First-principles data

According to HSE06, CuK4Cl5 [C2/m, no. 12] has a calculated minimum direct band gap of 4.89 eV. At the r²SCAN+rVV10 level, Cd10P2O4S9F4 [I-4, no. 82] shows a modulus of rigidity of 13 GPa and a Young's modulus (Y) of 37 GPa. At the r²SCAN+rVV10 level, HfBaSbP [P4/nmm, no. 129] shows an enthalpy of formation of -1.16 eV/atom. At the r2SCAN level, the (11-1) surface of MnFe3Ga [P21/m] shows a work function φ of 3.82 eV. At the r2SCAN level, Ni3CuGaGe [P-6m2] shows a total magnetic moment per atom of 0.00 μ_B/atom. According to r²SCAN+rVV10, GaWO6H3 [P6_3, no. 173] has a mass per unit volume of 5.02 g/cc, a formation energy with respect to competing phases of 62 meV atom⁻¹ and a crystal binding energy relative to isolated atoms of 4.96 eV/atom. According to RPBE, the (310) facet of BiSn4In [C2/m, no. 12] has a surface energy γ of 0.16 J m⁻². At the r2SCAN level, HfTi2C2 [P-3m1] shows an enthalpy of formation of -0.84 eV/atom. At the r²SCAN+rVV10 level, AlGa2As3 [Pmn2_1, no. 31] shows an enthalpy of formation of -0.49 eV/atom. According to r²SCAN+rVV10, the (111) surface of Cs6Ga13Al4Si4As13 [F-43m] has a surface energy γ of 0.60 J m⁻². According to r2SCAN, CeHfO4 [I41/a] has an enthalpy of formation of -3.69 eV/atom. At the r2SCAN level, Ta3Os [P4/nmm] shows a calculated energy band gap of 0.00 eV. According to r²SCAN+rVV10, Al5Ir4Ba [P4/nmm, no. 129] (remark: the magnetic order is undecided) has a total magnetic moment per atom of 0.04 μ_B/atom. According to r2SCAN, Pd15La4Na [R-3m, no. 166] has an enthalpy of formation of -0.67 eV/atom. At the r2SCAN level, HfNi4Ag [F-43m] shows a total magnetic moment per atom of 0.00 μ_B/atom. According to r2SCAN, Ir2SnSb [P-6m2] has a mean atomic volume of 19.4 A^3/atom.